Calculated properties

We ran HISS on a Si dangling bond (backed by three Si, a model of the Pb1 centre) with added H near the interface of SiO2 on Si(001) (model 3) (1.1 Å into the Si from interface 1) (remark: one site in one model; shallow levels aren't counted; a lower structure may be missing) and found that its stable charge state throughout the Si band gap is 0.00 e.